monoclinic ZrO₂ (space group P2₁/c), silicon substitutional on zirconium, charge +1, spin 1/2, about C1 symmetry, nucleus: Zr with 7 O at 2.04 to 2.30 Å, 3.51 Å from the atom with the most spin | HSE06 (remark: the isotropic part lacks core polarization) | Zr-91 spin-dipolar hyperfine constant A_dip (A∥ = A_iso + 2A_dip) -0.32 MHz